Calculated properties

Crystal & Space group & Method & Result \\
\hline
rhombohedral Ga₄₁V₈ & R3̄ & DFT (r2SCAN) & dNN(V–Ga) 2.50 Å; shortest Ga–Ga distance 2.69 Å \\
orthorhombic CaCu₂S₂ & Pnma & DFT (r2SCAN) & theoretical direct band gap 1.21 eV \\